First-principles data

| compound | space group | system | method | surface energy σ [J m⁻²] |
|---|---|---|---|---|
| ZnSc2O4 | C2/m | (100) surface | r2SCAN meta-GGA | 0.64 |
| PdTiZr(113) | Amm2 | - | r2SCAN meta-GGA | 1.82 |
| Hf2NbC3 | P-3m1 | (10-12) surface | r2SCAN meta-GGA | 1.69 |
| AlYCaSiO$_{6}$(001) | Pc | - | r2SCAN meta-GGA | 1.56 |